Compound; Symmetry; System; Functional; Remark; Result; measured
Bi₃O₄Cl; C2/c; hole transport; HSE06 + spin-orbit coupling; -; "highest power factor over relaxation time (300 K) 9.5 ×10¹⁰ W/(m K² s); highest power factor over relaxation time (600 K) 14 ×10¹⁰ W/(m K² s); highest power factor over relaxation time (900 K) 16 ×10¹⁰ W/(m K² s)"; -
CsMgBr₃; P6₃/mmc; at 300 K; r²SCAN+rVV10; -; "median speed (heat carriers along the worst direction) 1.2 km/s; median lifetime (heat carriers along the worst direction) 6.1 ps"; -
RuSiP₃O₁₁; R3̄c; at 300 K; r²SCAN; -; "lattice thermal conductivity (a) 4.8 W/(m K); lattice thermal conductivity (b) 4.8 W/(m K); lattice thermal conductivity (c) 5.2 W/(m K)"; -
AgZn2AlS4; I-42m; -; r²SCAN; -; "elastic constant (C11) 99.6 GPa; elastic constant (C12) 63.2 GPa; elastic constant (C13) 64.6 GPa; elastic constant (C33) 97.2 GPa; elastic constant (C44) 38.4 GPa; elastic constant (C66) 40.4 GPa"; -
CaZn7O8; P3m1; -; r²SCAN + spin-orbit coupling; -; undoped Seebeck coefficient (900 K) -726 μV/K; -
Y₃VO₆; Cmc2₁; at 600 K; r²SCAN+U; -; "frequency below which heat is carried (50%) 59 cm-1; frequency below which heat is carried (90%) 206 cm-1"; -
ordered ZnSn₀.₅Si₀.₅P₂; I4̄; hole transport; HSE06 + spin-orbit coupling; -; "Seebeck coefficient at 600 K (doping 1e+18 per cm³) 642 μV/K; Seebeck coefficient at 600 K (doping 1e+19 per cm³) 445 μV/K; Seebeck coefficient at 600 K (doping 1e+20 per cm³) 255 μV/K; Seebeck coefficient at 600 K (doping 1e+21 per cm³) 98 μV/K"; -
RbLuBeF₆; P2₁/m; at 300 K; r²SCAN; -; "lattice thermal conductivity (a) 1.9 W/(m K); lattice thermal conductivity (b) 2.9 W/(m K); lattice thermal conductivity (c) 1.9 W/(m K)"; -
La₂ZnTi₂O₈; P4̄m2; -; r²SCAN; -; "largest Pockels coefficient 0.99 pm/V; largest n3r 10.6 pm/V; largest n3r over the permittivity along the field 0.67 pm/V"; -
SiC₂N₆H₁₂F₆; C2/m; -; r²SCAN+rVV10; without LO-TO splitting; highest zone-center phonon 3569 cm⁻¹; -
Rb₂Be₂Si₂O₇; Pnn2; -; r²SCAN; -; formation energy -2.81 eV per atom; -
Cu2O3; R-3c; -; r²SCAN; -; "rms displacement at 298 K (Cu, c) 0.058 Å; rms displacement at 298 K (Cu, perpendicular to c) 0.057 Å; rms displacement at 298 K (O, c) 0.071 Å; rms displacement at 298 K (O, perpendicular to c) 0.068 Å"; -
La3CuSnS7; P63; -; r²SCAN; -; "strongest Raman line 343 cm-1; strongest Raman line percent of area 41; strongest Raman line efficiency 2000 ×10⁻⁹ per cm per sr; total Raman efficiency 4900 ×10⁻⁹ per cm per sr; mean electronic permittivity 6.78"; -
RhSbO₄; I4₁md; electron carriers; HSE06 + spin-orbit coupling; -; "highest power factor over relaxation time (300 K) 2.8 ×10¹⁰ W/(m K² s); highest power factor over relaxation time (600 K) 7.6 ×10¹⁰ W/(m K² s); highest power factor over relaxation time (900 K) 14 ×10¹⁰ W/(m K² s)"; -
spinel Zr₃N₄; -; -; r²SCAN; -; "strongest infrared line 469 cm-1; strongest infrared line's intensity 7136 km/mol; total infrared intensity 19042 km/mol; highest polar longitudinal frequency 710 cm-1"; -
Ca₅MnSe₆; C2/m; -; r²SCAN+rVV10 and HSE06; -; "electronic permittivity 5.37; ionic permittivity 8.37; refractive index 2.32; birefringence 0.002; reflectance below the gap 0.158; electronic polarisability 42.1 Å³ per formula unit"; -
LuBi₂O₄Cl; P4/mmm; electron carriers; HSE06 + spin-orbit coupling; -; "Seebeck coefficient at 300 K (doping 1e+18 per cm³) -344 μV/K; Seebeck coefficient at 300 K (doping 1e+19 per cm³) -161 μV/K; Seebeck coefficient at 300 K (doping 1e+20 per cm³) -46 μV/K"; -
BaSb2O6; P-31m; holes; HSE06 + spin-orbit coupling; -; "highest power factor over relaxation time (300 K) 32 ×10¹⁰ W/(m K² s); highest power factor over relaxation time (600 K) 36 ×10¹⁰ W/(m K² s); highest power factor over relaxation time (900 K) 35 ×10¹⁰ W/(m K² s)"; -
YGeF₇; P2₁; hole transport; HSE06 + spin-orbit coupling; The holes are so heavy that they may hop rather than move in bands, which the calculation assumes; "highest power factor over relaxation time (300 K) 3.5 ×10¹⁰ W/(m K² s); highest power factor over relaxation time (600 K) 3.3 ×10¹⁰ W/(m K² s); highest power factor over relaxation time (900 K) 3.7 ×10¹⁰ W/(m K² s)"; -
Gd6NiTe2; P-62m; -; r²SCAN+rVV10; -; "nearest neighbours (Gd–Ni) 2.81 Å; nearest neighbours (Gd–Te) 3.23 Å"; -
Y₃AgSiS₇; P6₃; -; r²SCAN; -; "vibrational free energy (50 K) 40 meV/atom; vibrational free energy (100 K) 37 meV/atom; vibrational free energy (200 K) 22 meV/atom; vibrational free energy (298 K) -4 meV/atom; vibrational free energy (600 K) -123 meV/atom; vibrational free energy (1000 K) -340 meV/atom"; -
NiO₂; P6₃mc; -; HSE06; -; "electronic permittivity 8.92; refractive index 2.99; birefringence 1.556; reflectance below the gap 0.248; electronic polarisability 5.01 Å³ per formula unit"; -
Mn₂VGa; Fm3̄m; -; r²SCAN; -; "vibrational free energy (50 K) 34 meV/atom; vibrational free energy (100 K) 32 meV/atom; vibrational free energy (200 K) 16 meV/atom; vibrational free energy (298 K) -10 meV/atom; vibrational free energy (600 K) -133 meV/atom; vibrational free energy (1000 K) -354 meV/atom"; -
Sr(NO₃)₂; Pa3̄; -; HSE06; -; "electronic permittivity 2.42; refractive index 1.56; birefringence 0.000; reflectance below the gap 0.047; electronic polarisability 8.98 Å³ per formula unit"; electronic permittivity 2.46, refractive index 1.5878 (cubic, at 589 nm)
CaSc₂Se₄; P2/m; electron carriers; r²SCAN + spin-orbit coupling; The undoped crystal's own electrons and holes change the coefficient by 10 μV/K or more up to 10¹⁸ per cm³ at 900 K, and the second set's often at heavier doping and lower temperature too. Those values hang on the gap, and on giving electrons and holes the same relaxation time. r2SCAN usually makes a gap too narrow. HSE06 gives these bands a gap of 1.42 eV; highest power factor over relaxation time (with a coefficient of at least 100 microvolt per K, 300 K) 7.3 ×10¹⁰ W/(m K² s); -
BaGaSb; P3m1; at 600 K; r²SCAN+rVV10; -; "median free path (heat carriers) 10 nm; median speed (heat carriers) 2.0 km/s; median lifetime (heat carriers) 4.6 ps"; -
Ba4Ti11O26; P1; -; r²SCAN; -; "electronic permittivity 4.89; ionic permittivity 34.5; refractive index 2.21; birefringence 0.150; reflectance below the gap 0.142; electronic polarisability 72.0 Å³ per formula unit"; -
ErBi₂O₄Br; P4/mmm; at 600 K; r²SCAN; -; "lattice thermal conductivity 3.1 W/(m K); isotopically pure lattice thermal conductivity 3.1 W/(m K); lattice thermal conductivity in 100 nm grains 2.6 W/(m K); lattice thermal diffusivity 1.4 mm²/s; isochoric heat capacity 2.31 MJ/(m³ K); heat capacity weighted anharmonic linewidth percent of frequency 6.6"; -
BaPdCr2O8; P-3; -; r²SCAN and HSE06; -; "strongest infrared line 868 cm-1; strongest infrared line's intensity 5938 km/mol; total infrared intensity 8421 km/mol; highest polar longitudinal frequency 972 cm-1"; -
KSc(SO₄)₂; P3̄m1; -; r²SCAN; -; "energy above hull 13 meV/atom; cohesive energy 4.99 eV/atom; density 2.55 g/cm³"; KSc(SO4)2 (monoclinic, KFe(SO4)2 type, C2/m): density 2.49 g/cm³ (directly measured density)
Ba₃Si₂B₆O₁₆; P1̄; -; HSE06; -; "electronic permittivity 2.82; refractive index 1.68; birefringence 0.038; reflectance below the gap 0.064; electronic polarisability 28.0 Å³ per formula unit"; -
NiSbF₅; P1̄; -; HSE06; -; "electronic permittivity 2.59; refractive index 1.61; birefringence 0.142; reflectance below the gap 0.055; electronic polarisability 8.10 Å³ per formula unit"; -